Simulation summary

We ran DFT (PBEsol) on Hf$_{\mathrm{Nb}}$ in A15 Nb$_3$Si (No. 223) (1 of 24 replaced) and found that its substitution energy E$_{sub}$ is 0.3 eV. We ran r2SCAN+rVV10 on Al$_{\mathrm{Sn}}$ in Ca$_6$Sn$_2$NS (No. 225) (1 of 8 replaced) (remark: doubtful: it includes the strain energy of another functional's geometry) and found that its substitution energy E$_{sub}$ is 2.0 eV. We ran PET-OMat-S (machine-learned potential) on Rh$_{\mathrm{Cu}}$ in 3R-YCuO$_2$ (1 of 7 replaced) and found that its substitution energy E$_{sub}$ is 2.2 eV. When Pd substituting for Cu in Cu2GeTe3 (Cm) (1 in 10) is calculated with SG4 (remark: doubtful: it includes the strain energy of another functional's geometry), the substitution energy E$_{sub}$ is 0.0 eV. When In$_{\mathrm{Cd}}$ in Cu$_2$CdO$_4$ (No. 88) (1 of 4 replaced) is calculated with DFT (r2SCAN), the substitution energy E$_{sub}$ is -1.6 eV. When Ta$_{\mathrm{Sc}}$ (12-fold site) in Sc$_6$MoAs$_2$ (No. 189) (1 of 18 replaced) is calculated with r2SCAN+rVV10 (remark: doubtful: it includes the strain energy of another functional's geometry), the substitution energy E$_{sub}$ is 0.7 eV. When Ag$_{\mathrm{Si}}$ in fluorite-type NiSi$_2$ (1 of 16 replaced) is calculated with DFT-LDA (remark: doubtful: it includes the strain energy of another functional's geometry), the substitution energy E$_{sub}$ is 0.6 eV. When Hg$_{\mathrm{Ag}}$ (site 2 of 4) in AgVO$_3$ (No. 1) (1 of 8 replaced) is calculated with vdW-DF-cx (remark: doubtful: it includes the strain energy of another functional's geometry), the substitution energy E$_{sub}$ is 0.0 eV. We ran DFT (r2SCAN) on Pt$_{\mathrm{Al}}$ in Nb$_2$AlC MAX phase (No. 194) (1 of 8 replaced) (remark: doubtful) and found that its substitution energy E$_{sub}$ is 0.2 eV. When Cu$_{\mathrm{Pt}}$ (3-fold site) in Pt$_2$Pd$_4$GeSi$_2$ (No. 1) (1 of 6 replaced) is calculated with SevenNet-l3i5 (machine-learned potential), the substitution energy E$_{sub}$ is 0.7 eV. When B substituting for C (site 5 of 6) in HfTaNbC3 (P3m1) (1 in 24) is calculated with DFT (PBEsol), the substitution energy E$_{sub}$ is 0.4 eV. We ran hybrid DFT (HSE06) on Sb$_{\mathrm{Se}}$ (site 2 of 3) in a sheet of CuNb$_2$Se$_6$ (1 of 18 replaced) and found that its substitution energy E$_{sub}$ is 1.4 eV. When Sb substituting for Se (site 2 of 5) in Ga4Al4Te3Se5 (P3m1) (1 in 20) is calculated with rVV10, the substitution energy E$_{sub}$ is 2.0 eV. We ran DFT (r2SCAN) on Ga$_{\mathrm{Si}}$ (next to 1 Si, 5 Ti and 3 Zr) in Zr$_2$Ti$_3$Si$_4$ (No. 14) (1 of 16 replaced) and found that its substitution energy E$_{sub}$ is 0.9 eV. We ran DFT (r2SCAN) on Sn substituting for Si in TaSi2 (P3112) (1 in 18) and found that its substitution energy E$_{sub}$ is 1.8 eV. When Si$_{\mathrm{As}}$ (next to 1 Al and 3 Ga) in ordered Ga$_{0.625}$Al$_{0.375}$As (No. 115) (1 of 32 replaced) is calculated with r2SCAN+rVV10 (remark: doubtful: it includes the strain energy of another functional's geometry), the substitution energy E$_{sub}$ is 1.9 eV.